Compound, Space group, Case, Functional, Remark, Result
"clean diamond C(100)(2×1), symmetric-dimer reconstruction", -, "C atom (bonded to H and 2 C, and to C of the surface) of intact adsorbed acetylacetone (enol), coverage = 0.99/nm2", PBEsol ΔSCF on r²SCAN+rVV10 geometries, "not checked against measurements; at best metastable, as a reacted form is lower", core-level C 1s binding-energy shift (relative to C bonded to H and 2 C in gaseous Hacac) 0.11 eV
orthorhombic Mo2C, Pbcn, "Y diffusion via vacancies, replacing molybdenum, paired with a molybdenum vacancy, with a < c < b", r²SCAN, not checked against measurements, solute-vacancy binding energy (positive if they attract) 1.16 eV
SiF3N(CH3)2(ads) → N(CH3)2(ads) + SiF3(ads) on mixed-terminated (Co/Si) CoSi2(110), -, -, harmonic transition-state theory on optB88-vdW//rev-vdW-DF2, "the same calculation in rev-vdW-DF2 missed its lab check on barriers; a lower path, on which other bonds change too, may exist", "log10 of the forward rate constant in s⁻¹ (200 °C) 4.2; log10 of the forward rate constant in s⁻¹ (300 °C) 5.6; log10 of the forward rate constant in s⁻¹ (400 °C) 6.6; log10 of the backward rate constant in s⁻¹ (300 °C, per site at unit coverages) -1.0; log10 of the reaction probability per collision from the gas (300 °C) -6.7"
perovskite-phase SrHfO3 with In occupying 1 of the Hf sites and F occupying 1 of the O sites in 8 formula units, -, "most stable configuration found, fully relaxed, P1 symmetry, pseudocubic a ≤ b ≤ c, clamped single-domain values at 0 K", r²SCAN+rVV10 with PBEsol's Born charges and ε∞, not checked against measurements, "permittivity between fields of ±1 MV/cm (along c) 26.2; polarization induced by 1 MV/cm (along c, in the stiffer sense) 2.23 μC/cm²; energy density stored at 1 MV/cm (along c, in the stiffer sense) 1.10 J/cm³; polarization induced by 1 MV/cm (along c, in the softer sense) 2.24 μC/cm²; energy density stored at 1 MV/cm (along c, in the softer sense) 1.11 J/cm³"
α-cristobalite SiO2(101) with 4.9 NH2 per nm², -, "band of the antisymmetric Hf-Cl stretch of Cl bonded to Hf (mixed with the symmetric Hf-N stretch of NH2 bonded to Hf and Si; one mode per cell) at the reacting site after the step N-H* + HfCl4 → N-HfCl3* + HCl, 1.6 nm² cell", GGA-PBEsol, "not checked against measurements; one of several forms of this termination; the product may have lower forms; less sure, as it couples to atoms that were held", "infrared intensity (per cell, field normal to the surface) 4.3 km/mol"
diamond cubic Si, Fd-3m, "Ni–As complex (Ni(i)–As(Si)), M_tot = 0 μ_B at q = +1, M_tot = 1 μ_B at q = 0", DD-r²SCAN, the pair isn't bound at some charges; depends on the cell's size; such values missed their lab check, emission width at 0 K (electron capture at charge +1) 0.04 eV; emission width at 0 K (hole capture at charge 0) 0.04 eV
gas-phase dissociation Mn(OH)(acac) → Mn(acac) + OH, -, acac: acetylacetonato, r²SCAN-D4//ωB97X-D3(BJ), not checked against measurements, bond dissociation energy at 0 K 4.23 eV
(10-10) face of AlN with all outermost Al singly NH2-terminated and all outermost N singly H-terminated, -, "reaction N-H* + SiH2(NEt2)2 → N-SiH2(NEt2)* + HNEt2 (first ligand exchange), 0.93 nm² surface cell", r²SCAN+rVV10, this method missed its lab check on barriers; a higher saddle may lie on the way; crowded by its periodic images, "activation barrier (from the adsorbed state) 0.89 eV; transition-state energy (relative to the separated reactants) 0.10 eV; reverse barrier (from the adsorbed products) 0.93 eV; overall barrier (largest rise from any state to a later one, desorption included) 0.89 eV"
polar orthorhombic (Pca21) ZrO2, -, "(011) film at -3% biaxial strain, uniform polarization reversal with oxygen crossing the cation planes, through Pbcm", r²SCAN+rVV10, not checked against measurements, switching barrier 113.0 meV per formula unit; spontaneous polarization (half the charge switched along c) 64.1 μC/cm²; spontaneous polarization (normal to the film) 46.7 μC/cm²
the gas-phase silylation NbCl5 + Si2Cl6 → Nb(SiCl3)Cl4 + SiCl4, -, -, PW6B95-D3(BJ)//ωB97X-D3(BJ), not checked against measurements, reaction enthalpy at 298 K 1.6 kJ/mol
"2-electron reduction of aqueous [AsO2(C2O4)(OH)]²⁻, with uptake of 2 H⁺, to [AsO(C2O4)(OH)]²⁻ and H2O", -, "ligand, in any protonation state: oxalate", LC-ωPBE-D3(BJ)/SMD//B3LYP-D4 with no outer waters, the same calculation in ωB97M-V/SMD missed its lab check; the method's mean absolute error on like measurements is 0.44 V, standard reduction potential vs SHE 0.40 V
a Si dangling bond (backed by two C and one N) with B in place of the Si near the interface of nitrided SiO2 on 4H-SiC(11-20), -, 0.7 Å into the 4H-SiC from interface 2, HSE, one site in one model, "net spin moment (charge state -2) 0.00 μB; length of the B atom's shortest bond, to N (charge state -2) 1.604 Å; intrinsic atomic orbital (IAO) charge of the B atom (charge state -2) -0.15 e"